First-principles data

With r²SCAN-D4//ωB97X-D3(BJ), we obtain for the gas-phase ion-pair formation e⁻ + Zn(allyl) → Zn⁺ + allyl⁻ + e⁻ (remark: not checked against measurements) a thermochemical threshold at 0 K of 9.20 eV.
Calculations on MeSH adsorbed on amorphous SiO2 with 4.1 Si-CH3 per nm² (coverage 0.69 × 10¹⁴ cm⁻², molecular state) with rev-vdW-DF2//r²SCAN+rVV10 (remark: not checked against measurements; one small patch, and a learned potential made the glass) yield a ΔE_ads (negative means binding) of -0.43 eV.
With DFT-PBEsol, we obtain for La-substituted wurtzite AlN (8.33% cation-site substitution) ((0001)-oriented film at -2% biaxial strain, single Al44La4N48 special quasirandom structure, monodomain) (remark: not checked against measurements) a piezoelectric coefficient e33 of 1.25 C m⁻², a piezoelectric coefficient e31 of -0.71 C m⁻², a piezoelectric coefficient e15 of -0.62 C m⁻² and a clamped-film piezoelectric coefficient e31,f of -1.11 C m⁻².
With r²SCAN on r²SCAN+rVV10 geometries, we obtain for an N atom (bonded to 2 C and Ti, and to Al of the surface; one of 2 alike) of intact adsorbed Ti(NMe2)4 on bare NiAl(110) surface (areal coverage of 1.08 per square nanometer) an initial-state Bader charge of N (no core hole) of -1.44 e, a N Bader charge (core-hole state, incl. hole charge) of -1.30 e and a Bader electron gain ΔN of the adsorbate in response to core ionization (overestimates the transferred charge) of 0.54.
Calculations on an O atom (bonded to 2 In and 1 Zn at 1.97 to 2.14 Å) in low-density amorphous InGaZnO4 (5.24 g/cm³) (no defects, quench #3) with r²SCAN with semicore states (remark: such values missed their lab check; a learned potential made the glass) yield a C_Q(¹⁷O) of -3.58 MHz.
With r²SCAN+rVV10, we obtain for monoclinic (P21/c) HfO2 with Tm on 12.5% of the cation sites and compensating vacancies on 3.12% of the O sites (stress-free, one quasi-random Hf28Tm4O62 cell) an ECN(Tm) of 6.6, an average first-shell bond length of Tm of 2.253 Å, an ECN(Hf) of 6.5, an average first-shell bond length of Hf of 2.119 Å, an ECN(O) of 3.4 and an average first-shell bond length of O of 2.131 Å.
Calculations on the gas-phase abstraction Rh(C2H4)2(acac) + CH3 → Rh(CH3C(O)CHC(CH2)O)(C2H4)2 + CH4 (acac: acetylacetonate) with ωB97M-V//ωB97X-D3(BJ) (remark: this method missed its lab check on activation energies) yield an activation enthalpy at 298 K relative to the separated reactants on the doublet surface of 40.4 kJ/mol.
With transition-state theory on r²SCAN+rVV10 (no better than guessing on published processes), we obtain for the initial uptake of bis(cyclopentadienyl)cobalt with no inhibitor on Ru(0001) (bare) versus SiOCH, represented by methylated amorphous SiO2 with 2.8 Si–CH3 and 1.4 OH per nm² (P_prec = 10 Pa) (remark: this method missed its lab check on sticking probabilities; first steps on ideal surfaces, not a film's selectivity; one patch of a glass that a learned potential made; the slab may have a lower form; this approach missed its lab check on selectivity; uptake on Ru(0001) may be too high) a decadic logarithm of the uptake rate ratio r(Ru(0001))/r(SiOCH) at 150 °C of 11.0, a decadic logarithm of the uptake rate ratio r(Ru(0001))/r(SiOCH) at 250 °C of 9.7 and a decadic logarithm of the uptake rate ratio r(Ru(0001))/r(SiOCH) at 350 °C of 8.8.
With DFT-r2SCAN, we obtain for a Zn atom (bonded to 4 O; 3.84 Å from the defect) at an O vacancy (charge 0; the missing O was bonded to 1 In, 1 Ga and 2 Zn; nearest metals Zn at 1.6 Å, In at 1.9 Å, Zn at 2.3 Å, Ga at 2.5 Å and Zn at 3.2 Å) in amorphous In-Ga-Zn oxide (In:Ga:Zn = 1:1:2) (remark: such values missed their lab check; a learned potential made the glass; it may ionize in a larger cell; includes a lasting rearrangement of the glass; the sign means little, as η is near 1) a C_Q (e²qQ/h) of ⁶⁷Zn of 20.3 MHz and an electric-field-gradient (EFG) asymmetry η of 0.95.
Calculations on Sn-doped CaTiO3 perovskite (1 Sn replacing Ti per 8 f.u.) (fully relaxed, space group P1) with DFT-PBEsol (remark: not checked against measurements) yield a lowest zone-center optical phonon frequency of the 40-atom cell without LO-TO splitting of 74 cm⁻¹ and a highest zone-centre optical phonon frequency in the 40-atom cell without LO-TO splitting of 786 cm⁻¹.
With scalar-relativistic r²SCAN, we obtain for an isolated pair of neutral Na and V atoms (lowest electronic state found, spin-unrestricted) a net number of unpaired spins at a separation of 0.45 Å of 0.00, a net number of unpaired spins at a separation of 0.5 Å of 0.00, a net number of unpaired spins at a separation of 0.6 Å of 0.00, a net number of unpaired spins at a separation of 0.7 Å of 0.00, a net number of unpaired spins at a separation of 0.8 Å of 0.00 and a net number of unpaired spins at a separation of 0.9 Å of 2.
Calculations on the reaction O-H* + HfI4 → O-HfI3* + HI on hydroxylated m-ZrO2(-111) with 4.5 × 10¹⁴ bridging OH/cm² (cell footprint 1.33 nm², gas pressure set to 10 Pa) with transition-state theory on rev-vdW-DF2//r²SCAN+rVV10 (remark: this method missed its lab check on sticking probabilities; a lower path may exist; includes a rearrangement of the surface; other bonds change too) yield an activation energy of the reaction from the adsorbed state, from the local Arrhenius slope at 250 °C of 1.04 eV and a log10 k_fwd (k_fwd in s⁻¹, adsorbed reactant) at 250 °C of 3.1.